Computed values

[DFT (r2SCAN)] monoclinic Co19Si8B4 (C2): shear modulus = 106 GPa, Young's modulus = 277 GPa
[DFT (r2SCAN)] TeSO4 (Cc): shear modulus = 19 GPa, Young's modulus = 46 GPa
[r2SCAN+D4] monoclinic Ga2Se5 (C2/m): shear modulus = 15 GPa, Young's modulus = 36 GPa
[r2SCAN+D4] VS2I2 (P-1): shear modulus = 9 GPa, Young's modulus = 23 GPa
[DFT (r2SCAN)] monoclinic PtZr8Ge7O32 (C2): shear modulus = 92 GPa, Young's modulus = 242 GPa
[DFT (r2SCAN)] monoclinic AlMoO3 (P21/m): shear modulus = 73 GPa, Young's modulus = 189 GPa
[DFT (r2SCAN)] cubic Mg4Rh7As6 (Im-3m): shear modulus = 70 GPa, Young's modulus = 182 GPa
[DFT (r2SCAN)] monoclinic Ti2FeRu4RhB2 (P2/m): shear modulus = 138 GPa, Young's modulus = 352 GPa